Task: estimate the r²SCAN+rVV10 result for the reaction Al-O + HF → Al-F + H-O of one molecule with one Al-O bond in LaAlO₃ in the amorphous state (one 1.76 Å bond screened for low product energy, nearest neighbours 4 O for the attacked Al and 2 Al plus 1 La for the leaving O, whose remaining bonds lie 95° and 121° from this one) (remark: a learned potential made the glass).
Answer: theoretical HOMO–LUMO gap at Γ of the initial molecule-free cell 4.14 eV

Q: What does ωB97X-D3(BJ) give for the reactant complex of the gas-phase ligand exchange Sc(Me-amd)Cp2 + AlCl3 → Sc(Me-amd)CpCl + AlCpCl2 (singlet; Me-amd: N,N'-dimethylacetamidinate)?
A: The entropy minus the summed entropies of the isolated reactants, all at 1 bar and 298 K is -223.2 J/(mol K), the N–Al bond length (additional bond between the reactants) is 1.86 Å, the Mayer bond index of the additional N–Al bond joining the two reactants is 0.85 and the net Hirshfeld charge on the first reactant moiety is 0.19 e.